Computed values

We ran r2SCAN+rVV10 on the band of the Al-O stretch of OH bonded to two Al (mixed with the motion of the slab's own bonds; 2 modes per cell) at the reacting site after the step O-H* + O-HfCl3* → (O)2HfCl2* + HCl (earlier: HfCl4 binds at O-H and loses Cl as HCl) on hydroxylated α-Al2O3(0001) surface with 15.3 bridging OH groups per nm² (cell covering 1.4 square nanometres) (remark: not checked against measurements; the product may have lower forms; less sure, as it couples to atoms that were held) and found that its per-cell infrared absorption intensity for light polarized normal to the surface is 16 km/mol.

When the band of the antisymmetric Si-N stretch of NH bonded to two Si (one mode per cell) at the reacting site before the step N-H* + Hf(NMe2)4 → N-Hf(NMe2)3* + HNMe2 on (0001) face of beta-Si3N4 carrying 6.0 NH2 sites and 6.0 NH sites per nm² (cell covering 1.5 square nanometres) is calculated with GGA-PBEsol (remark: not checked against measurements; less sure, as it couples to atoms that were held), the per-cell infrared absorption intensity for light polarized normal to the surface is 2.0 km/mol.

When the band of the torsion of OH bonded to Si (2 modes per cell) at the reacting site before the step Hf-O-H* + ZrCl4 → Hf-O-ZrCl3* + HCl (earlier: HfCl4 binds at O-H and loses Cl as HCl, then H2O replaces the grafted group's Cl with OH, releasing HCl (three times)) on (101) surface of α-cristobalite SiO2 with 4.9 Q³ silanols/nm² (cell covering 1.6 square nanometres) is calculated with GGA-PBEsol (remark: not checked against measurements), the per-cell infrared absorption intensity for light polarized normal to the surface is 34 km/mol.

When the band of the O-H stretch of hydrogen-bonded OH bonded to two Hf (2 modes per cell) at the reacting site before the step O-H* + WF6 → O-WF5* + HF on hydroxylated m-HfO2(-111) with 2.3 terminal and 2.3 bridging OH groups per nm² (cell covering 1.3 square nanometres) is calculated with rev-vdW-DF2 (remark: not checked against measurements), the per-cell infrared absorption intensity for light polarized normal to the surface is 74 km/mol.

When the band of the wag of SiH2 bonded to Si (mixed with the wag of H bonded to two Si; one mode per cell) at the reacting site after the step Si2H6(g) → Si2H5* + H* (at the two atoms of one dimer (bare Si and bare Ge)) on silicon (001) (clean, 2x1 reconstruction) (cell covering 2.4 square nanometres) is calculated with GGA-PBEsol (remark: not checked against measurements; the product may have lower forms; rough, from few k-points), the integrated IR absorption intensity per cell, summed over both in-plane polarisations is 230 km/mol.

We ran rev-vdW-DF2 on the band of the symmetric C-H stretch of CH3 bonded to N (the lower in wavenumber of 2 such; 2 modes per cell) at the reacting site after the step Ge-H* + Hf(NEtMe)4 → Ge-Hf(NEtMe)3* + HNEtMe on Ge(100)-(2×1), with one H on each dimer atom (1.3 nm² cell) (remark: not checked against measurements; the product may have lower forms) and found that its per-cell infrared absorption intensity for light polarized normal to the surface is 4.9 km/mol.

When the band of the antisymmetric Si-C stretch of CH3 bonded to Si (mixed with the rock of CH3 bonded to Si; 2 modes per cell) at the reacting site after the step C-H* + SiMe3(NMe2) → C-SiMe3* + HNMe2 on diamond (111) face with all top-layer carbon atoms singly terminated by hydrogen (cell covering 0.9 square nanometres) is calculated with GGA-PBEsol (remark: not checked against measurements; the product may have lower forms), the per-cell infrared absorption intensity for light polarized normal to the surface is 0.0 km/mol.

We ran r2SCAN+rVV10 on the band of the twist of NH2 bonded to two Mo (one mode per cell) at the reacting site after the step NH3 → NH2* + H* (NH3 dissociates at a bond to H) on Mo(110) with no preadsorbed species (cell covering 1.1 square nanometres) (remark: not checked against measurements; the product may have lower forms) and found that its per-cell infrared absorption intensity for light polarized normal to the surface is 0.0 km/mol.

We ran GGA-PBEsol on the band of the bend of SiH bonded to three C (10 modes per cell) at the reacting site before the step Si-H* + HfCl4 → Si-HfCl3* + HCl on 4H-SiC(0001), with one H on each top Si atom (1.0 nm² cell) (remark: not checked against measurements; rough, from few k-points) and found that its integrated IR absorption intensity per cell, summed over both in-plane polarisations is 3300 km/mol.

When the band of the bend of CH bonded to two C and Ru (mixed with the C-C stretch of CH bonded to two C and Ru; the 2nd highest in wavenumber of 7 such; one mode per cell) at the reacting site after the step aniline → NHPh* + H* (aniline dissociates at a bond to H) on Ru(0001) with no preadsorbed species (cell covering 1.0 square nanometres) is calculated with r2SCAN+rVV10 (remark: not checked against measurements; the product may have lower forms), the per-cell infrared absorption intensity for light polarized normal to the surface is 0.1 km/mol.

We ran rev-vdW-DF2 on the band of the bend of OH bonded to three La (the 2nd highest in wavenumber of 6 such; one mode per cell) on hydroxylated h-La2O3(0001) (10.0 OH nm⁻²) (cell covering 1.2 square nanometres) (remark: not checked against measurements; one of several forms of this termination) and found that its per-cell infrared absorption intensity for light polarized normal to the surface is 1.7 km/mol.

When the band of the N-H stretch of hydrogen-bonded NH bonded to Al and Hf (one mode per cell) at the reacting site after the step N-H* + HfCl4 → N-HfCl3* + HCl on AlN(10-10), with one NH2 on each top Al and one H on each top N (0.9 nm² cell) is calculated with rev-vdW-DF2 (remark: not checked against measurements; the product may have lower forms), the per-cell infrared absorption intensity for light polarized normal to the surface is 15 km/mol.

When the band of the rock of NH2 bonded to Ga (mixed with the wag of NH2 bonded to Ga; 6 modes per cell) on GaN(10-10), with one NH2 on each top Ga and one H on each top N (1.0 nm² cell) is calculated with r2SCAN+rVV10 (remark: not checked against measurements), the per-cell infrared absorption intensity for light polarized normal to the surface is 1.9 km/mol.

When the band of the Si-Si stretch of SiH bonded to two Cl and Si (mixed with the motion of the slab's own bonds; symmetric Si-Cl stretch of Cl bonded to Si; one mode per cell) at the reacting site after the step SiH2Cl2(g) → SiHCl2* + H* (at the two atoms of one dimer (bare Si and bare Si)) on clean Si0.5Ge0.5(001)-2×1 (cell covering 2.5 square nanometres) is calculated with rev-vdW-DF2 (remark: not checked against measurements; the product may have lower forms), the per-cell infrared absorption intensity for light polarized normal to the surface is 6.1 km/mol.

When the band of the bend of OH bonded to three In (the lower in wavenumber of 2 such; 3 modes per cell) at the reacting site after the step O-H* + HfCl4 → O-HfCl3* + HCl on hydroxyl-terminated bixbyite In2O3(111) with 3.4 bridging OH groups per square nanometer (cell covering 1.8 square nanometres) is calculated with GGA-PBEsol (remark: not checked against measurements; the product may have lower forms), the per-cell infrared absorption intensity for light polarized normal to the surface is 14 km/mol.